tetragonal NiCuAu2 (P4/mmm) / r²SCAN / formation energy from the elements 0.03 eV per atom
trigonal LiThCuP2 (P3m1) / LDA / magnetic moment per atom 0.00 μB per atom
hexagonal InGe2Br4F3 (P-6m2) / rev-vdW-DF2 / formation energy from the elements -1.18 eV per atom
trigonal CaMg2As2 (P-3m1), temperature: 300, grain: 50 / Boltzmann equation in PET-MAD, on a structure that the potential relaxed and DFT didn't / average κL at 300 K (MLIP, BTE) 6.60 W/(m K) / κL along the highest-κL direction (BTE, MLIP, 300 K) 7.17 W/(m K) / Boltzmann-transport lattice thermal conductivity κl along the poorest-conducting direction at 300 K from a machine-learned force field 5.46 W/(m K) / ratio of maximum to minimum directional lattice thermal conductivity at 300 K from the Boltzmann transport equation with a machine learning interatomic potential 1.31 / direction-averaged LTC in the isotopically pure limit at 300 K (MLP-based phonon BTE) 6.70 W/(m K) / mean relative phonon linewidth at 300 K (BTE, machine-learning potential) 1.1 %
tetragonal K2AgPS4 (I-4), gap: HSE06, wavelength: 1064, thickness: 500 / r²SCAN with independent particles and HSE06's gap / ion-clamped dielectric constant within the independent-particle approximation (IPA) 4.33
trigonal gallium selenide (P-3m1) / r²SCAN+D4 / theoretical density 4.99 g/cm3 / decomposition energy (negative if stable) 5 meV per atom [observed: GaSe (hexagonal (lamellar)): density = 5.01 g/cm³]
trigonal lutetium oxysulfide (P-3m1) / r²SCAN / electron effective mass 0.67 m₀
hexagonal yttrium fluoroselenide (P63/mmc) / an independent-particle absorption spectrum (r²SCAN, shifted to HSE06's gap) / birefringence at 589 nm 0.129 / refractive index at 589 nm 2.34 / calculated absorption onset relative to the band gap 0.88 eV
cubic Mg2CoH6 (Fm-3m) / PBEsol with the coupling to phonons / γ 8.00 mJ/(mol K²)
orthorhombic MgMnB4 (Pbam) / r²SCAN / mean atomic volume 8.7 Å^3/atom
monoclinic metavanadic acid (Cc) / HSE06 / calculated direct gap Eg^dir 3.91 eV
L12 TiZn3 / r²SCAN / theoretical density 6.95 g/cm3 / cohesive energy Ec 2.49 eV per atom
rhombohedral MgGe2As2S2 (R-3m) / a calculation of masses (PBEsol's bands fitted to HSE06's, without spin-orbit coupling) / n-type Fermi surface complexity factor Nv*K* from HSE06 8.2 / electron density-of-states effective mass (HSE06) 1.26 m₀ / effective mass m* of electrons along the axis of smallest mass from the HSE06 hybrid functional 0.26 m₀ / me* (HSE06, heaviest direction) 0.52 m₀ / minimum same-k energy spacing from the lowest conduction band to the next near the conduction band minimum in HSE06 0.64 eV / assured electron Fermi-surface complexity factor Nv*K* at the HSE06 level 8.2
cubic Ba2IrTaO6 (Fm-3m) / r²SCAN, of the electrons alone, at long wavelengths / birefringence 0.000 / refractive index 2.451
UTc3C (Pm-3m) / r²SCAN / formation energy from the elements -0.22 eV per atom
monoclinic CaLu2Se4 (P2/m) / r²SCAN+rVV10 / calculated E_gap 1.43 eV